Ir5CrSc6 [Immm] was studied in PET-OMat-S (machine-learned potential), where its formation energy per atom equals -0.83 eV/atom.
Within AM05, TiMnCoGa [F-43m] (remark: doubtful: it includes the strain energy of another functional's geometry) is found to have a formation energy per atom of -0.39 eV/atom.
ScCu4As2 [P42/mnm] was studied in PBEsol, where its formation energy per atom equals -0.38 eV/atom.
Sn3CuAg8 [P3m1] was studied in SevenNet-0 (machine-learned potential), where its formation energy per atom equals 0.10 eV/atom.
Within r2SCAN+SOC, Ru4Hf3N7 [C2/m] (remark: doubtful: it includes the strain energy of another functional's geometry) is found to have a formation energy per atom of -0.62 eV/atom.
γ-Ni3Mo was studied in LDA (remark: doubtful: it includes the strain energy of another functional's geometry), where its formation energy per atom equals -0.14 eV/atom.
SnZrHfSe6 [R-3] was studied in rev-vdW-DF2, where its formation energy per atom equals -0.98 eV/atom.
Within MACE-MPA-0 (machine-learned potential), ZrTiTa2Nb4Ge4 [Pmm2] is found to have a formation energy per atom of -0.45 eV/atom.
Within RPA@PBEsol, GaFeV [I4mm] (remark: doubtful: it includes the strain energy of another functional's geometry) is found to have a formation energy per atom of -0.19 eV/atom.
Within r2SCAN, Pt6PdCoGe4 [Pm] (remark: doubtful: it includes the strain energy of another functional's geometry) is found to have a formation energy per atom of -0.30 eV/atom.
AlTa2W8 [C2/m] was studied in HSE06, where its formation energy per atom equals -0.01 eV/atom.
Within r2SCAN+D3(BJ)-ATM, Ca6Ga2O [Fm-3m] is found to have a formation energy per atom of -0.93 eV/atom.
ZnSr2AsPO8 [R3m] was studied in r2SCAN, where its formation energy per atom equals -2.39 eV/atom.
CuNiPtSc [Pmmm] was studied in PBEsol, where its formation energy per atom equals -0.65 eV/atom.
Within r2SCAN, Bi2Sr4O [I4mm] is found to have a formation energy per atom of -1.72 eV/atom.
Within SCAN, Cd2AgCu3Si2Se8 [C2] (remark: doubtful: it includes the strain energy of another functional's geometry) is found to have a formation energy per atom of -0.41 eV/atom.
Within rev-vdW-DF2, PtSn2VS8 [P-3m1] is found to have a formation energy per atom of -0.57 eV/atom.
Within r2SCAN, Sb3S3O [P63/m] is found to have a formation energy per atom of -0.41 eV/atom.
V5Pt [C2/m] was studied in WC (remark: doubtful: it includes the strain energy of another functional's geometry), where its formation energy per atom equals -0.29 eV/atom.
Within PET-OMat-S (machine-learned potential), Ir3Pd3Ta2Mg4 [P4/mmm] is found to have a formation energy per atom of -0.52 eV/atom.
Within r2SCAN, Ga2In3N2As3 [Cm] is found to have a formation energy per atom of -0.18 eV/atom.
CaMgPb2P4 [Aem2] was studied in PBEsol, where its formation energy per atom equals -0.10 eV/atom.
Co3Sr [R-3m] was studied in PBEsol, where its formation energy per atom equals 0.19 eV/atom.
Hf2CrMoN2 [Amm2] was studied in r2SCAN, where its formation energy per atom equals -0.86 eV/atom.